Formula	Symmetry	Case	Functional	Remark	Result
FeZn₂	P4/mmm	-	r²SCAN	the magnetic order is undecided	net spin moment 0.69 Bohr magnetons per atom
Ca₂Pb₃V₃O₁₂F	P6₃/m	ISPIN = 1	r²SCAN	-	bulk modulus K 66 GPa
GdCuO₂	R-3m	-	r²SCAN	-	net spin moment 0.00 Bohr magnetons per atom
MgAl₂Se₄	R-3m	-	HSE06+D3	-	formation energy from the elements -1.10 eV per atom
NbCu₃Po₄	P-43m	elements: metals	r²SCAN	another defect is cheaper	lowest E_f (antisite pair) 2.68 eV
PdHf7O16	C2/c	-	HSE06	-	calculated band gap E_g 3.38 eV
ZnSnS₂Cl₂	P-3m1	-	HSE06	-	calculated band gap E_g 2.46 eV
(211)-oriented Co₃CuAl₄ surface	Im-3m	-	r²SCAN	-	E_vac − E_F 4.57 eV
beta-MoB2	R-3m	(10-17) surface	r²SCAN	-	surface energy γ 2.89 J/m^2
W₇S₃₀	P1	-	HSE06+D3	-	calculated smallest valence-to-conduction band separation at the same k-point 2.54 eV; calculated E_g (with SOC) 2.24 eV
Cu₅SbSiS₇	P1	-	the study of doping limits (r²SCAN, against HSE06's band edges)	-	lowest Fermi level attainable by p-type doping, referenced to the VBM 0.01 eV; n-type pinning energy below the CBM 0.24 eV
Sc₅Ag₂Sb	I4/mcm	-	r²SCAN+rVV10	-	crystallographic density D_x 5.38 g/cc; cohesion energy 4.21 eV per atom; DOS(E_F) 0.98 per eV per atom
TiW₂O₆	P2₁/c	-	r²SCAN	-	crystallographic density D_x 8.77 g/cc; signed distance to the hull of all other phases (positive above) 46 meV per atom; cohesion energy 6.65 eV per atom
Lu₂ZnSe₄	P-3m1	-	r²SCAN+rVV10	-	net spin moment 0.00 Bohr magnetons per atom
(010)-oriented CuInHfSe₃ surface	Cmcm	terminated at a different atomic plane	r²SCAN+rVV10	may be polar	surface energy γ 0.52 J/m^2
(110)-oriented Mg₁₃Cd₄Al₁₂ surface	I-43m	-	r²SCAN	-	surface energy γ 0.71 J/m^2
(10-1)-oriented Hf₃Sn₂O₈ surface	P2₁/c	-	r²SCAN	-	surface energy γ 1.20 J/m^2
orthorhombic zinc tin nitride	Pna2₁	-	r²SCAN	-	G-modulus 70 GPa; elastic modulus 183 GPa
TlAgMgCdSe4	P3m1	-	r²SCAN	-	net spin moment 0.00 Bohr magnetons per atom
Ac₂AsS	R-3m	-	r²SCAN	-	crystallographic density D_x 7.54 g/cc; signed distance to the hull of all other phases (positive above) -10 meV per atom; cohesion energy 5.29 eV per atom; DOS(E_F) 0.34 per eV per atom
VS2	P1	-	r²SCAN+U+rVV10	the magnetic order is undecided	net spin moment 0.34 Bohr magnetons per atom
zinc titanium nitride	P3m1	-	r²SCAN+rVV10	-	crystallographic density D_x 5.58 g/cc; signed distance to the hull of all other phases (positive above) 27 meV per atom; cohesion energy 5.13 eV per atom
BaNi₄O₈	R-3m	-	r²SCAN+U	-	G-modulus 46 GPa; elastic modulus 119 GPa
HgCd3O4	Cmmm	neutral Cd vacancy, Cd-rich	r²SCAN	-	formation energy 3.18 eV
Al₂(TeO₃)₃	P6₃/m	-	r²SCAN+rVV10	-	crystallographic density D_x 4.96 g/cc; signed distance to the hull of all other phases (positive above) 39 meV per atom; cohesion energy 4.80 eV per atom
CeZnMoO₆	P2₁2₁2	-	HSE06	-	net spin moment 0.00 Bohr magnetons per atom
NaMo₂O₅	C2/m	-	r²SCANh	-	calculated band gap E_g 0.00 eV
Rb2La2Ta2O9	P4/mmm	-	r²SCAN	-	net spin moment 0.00 Bohr magnetons per atom
CsLi₂Ba₂Pt₂	I4/mmm	-	r²SCAN+rVV10	the magnetic order is undecided	max. atomic moment 0.11 Bohr magnetons; spontaneous magnetization 0.01 T; magnitude of the spin polarization at the Fermi level 1 %
Li₄Sr₃Si₂N₆	C2/m	-	r²SCAN	-	bulk modulus K 99 GPa
Hf₂Ta₄W₂N₉	Amm2	-	r²SCAN	-	G-modulus 152 GPa; elastic modulus 383 GPa
(100)-oriented Si₂₇As₄ surface	I-43m	-	r²SCAN	-	E_vac − E_F 4.80 eV